DFT results

Crystal, Space group, System, Theory, Remark, Result, lab value
RhTiAs, Pnma, "Zr_Ti, 25% Zr doping", sX-LDA, "doubtful: the average over energy may be far from the value at the Fermi level itself, and can even change the other way", density of states within about 0.4 eV of the Fermi level 0.272 states/eV per atom, -
GaFe4WV2, Pmmm, -, DFT (PBEsol), -, density of states within about 0.4 eV of the Fermi level 1.006 states/eV per atom; spin polarisation near the Fermi level 39.41 %; shear modulus (Hill average) 76.70 GPa; Young's modulus (Hill average) 208.4 GPa; highest zone-centre vibration of the computed cell 298.4 cm⁻¹; largest spin moment on one atom 1.496 μB, -
BiF3, Pnma, "H_i (q = 0), calculated in a cell of 32 atoms", DFT (r2SCAN), -, net spin moment of the cell 1 μB; largest spin moment on one atom 0.208 μB, -
Cu6YGe2, P4/mmm, "H_i (q = 0), calculated in a cell of 36 atoms", DFT-LDA, -, density of states within about 0.4 eV of the Fermi level 0.297 states/eV per atom, -
Ti3HfSi2C6, P3m1, "Va_C (q = 0) (site 4 of 6), 48-atom supercell, elemental reference states", TM, doubtful: it includes the strain energy of another functional's geometry, defect formation energy 1.75 eV, -
GaHfSc2, P4/mmm, -, PET-MAD-S 1.6 (machine-learned potential), -, energy of formation -0.30 eV/atom, -
ZrCu2S3, P21/m, "2D form, N = 2 layers", HISS, "doubtful: the cells may differ in a second way, such as a distortion that only some of them made, so their differences needn't come from the stated change", computed band gap 1.76 eV, -
WRu, Pmma, -, DFT (r2SCAN), -, lattice constant a 4.409 Å; lattice constant b 2.830 Å; lattice constant c 4.738 Å; density 16.00 g/cm³; mean distance to the nearest neighbour 2.685 Å; mean distance from Ru to its 12 nearest neighbours 2.759 Å, -
SrBa2S3 (010), Immm, film 9.3 angstroms in thickness, DFT (r2SCAN), -, surface energy 0.38 J/m2, -
NiCoZr4, I422, "Va_Zr (q = 0), calculated in a cell of 24 atoms", DFT (r2SCAN), -, density of states within about 0.4 eV of the Fermi level 1.119 states/eV per atom, -
Ni2Zr3Si4, C2/m, "W_Zr (13-fold site), substitution level 1/9", hybrid DFT (HSE06), -, density of states within about 0.4 eV of the Fermi level 0.292 states/eV per atom, -
GaMgNO (100), Pca21, film 14.0 angstroms in thickness, DFT (r2SCAN), -, computed band gap 2.12 eV, -
Ni4Pt7 (100), P-1, film 4.5 angstroms in thickness, BEEF-vdW, doubtful: it includes the strain energy of another functional's geometry, surface energy 2.00 J/m2, -
Ta2CuO6, P-1, -, SCAN0, -, net moment 0.11 μB/atom, -
monoclinic Ga2S3, -, -, DFT-LDA, -, computed band gap 1.76 eV, band gap = 3.2 eV
FePd3Cu, Cmcm, "(001) surface, 3.9 Å film", hybrid DFT (HSE06), -, computed band gap 0.00 eV, -